Simulation summary

crystal, space group, system, method, remark, result
LuOBr, -, "sheet, two layers, parallel, Br over Lu", HISS+SOC, -, calculated bandgap energy 5.44 eV
CsNiS2 (cesium nickel sulfide), R-3m, -, WC, -, total magnetic moment per atom 0.23 μ_B/atom
Pb3SnSe2S2, Pmm2, 1 + 1 superlattice, LDA, doubtful: it includes the strain energy of another functional's geometry, formation energy per atom -0.50 eV atom⁻¹
ordered In0.5Ga0.5P0.5As0.25Sb0.25, C2, 3 + 3 superlattice, HSE06, -, average distance from In to its 4 nearest neighbors 2.617 Å; average distance from Ga to its 4 nearest neighbors 2.493 Å
SnSiC, I-4m2, -, r2SCAN, -, formation energy per atom 0.63 eV atom⁻¹
Rh6CoNi intermetallic, P4/mmm, 1 + 1 superlattice, MACE-MPA-0 (machine-learned potential), -, formation energy per atom 0.05 eV atom⁻¹
A15 Ta3Au, Pm-3n, -, HSE06, -, formation energy per atom -0.04 eV atom⁻¹
BeMg2SSe2, Imm2, -, PBEsol, -, formation energy per atom -1.08 eV atom⁻¹
TiV3 intermetallic, P4/nmm, -, HSE06, -, cell volume per atom 14.1 Å^3/atom
CaMgSbI, -, 2D sheet, GW (G₀W₀@r²SCAN), -, calculated Eg (direct) 3.600 eV
LaScPd2InGa, P2/c, 2 + 2 superlattice, r2SCAN, -, calculated bandgap energy 0.00 eV
Cs2MnCdBr6 (cesium manganese cadmium bromide), P-6m2, 2 + 2 superlattice, r²SCAN+rVV10, not the ground state, total magnetic moment per atom 0.50 μ_B/atom